Simulation summary

compound & space group & system & theory & electron effective mass [mₑ] \\
\hline
Al2Ga2S5Se & C2 & - & PBEsol & 0.43 \\
Zn2Sb2O7 & C2/m & +2.4% uniaxial strain along [001], other dimensions held & PBEsol & 0.26 \\
C$_{10}$H$_{10}$Br$_2$N$_2$ & P$\bar{1}$ & at a pressure of 2 GPa & HISS & 1.60 \\
RaSrO4 & C2/m & at 12 GPa & r2SCAN & 0.54 \\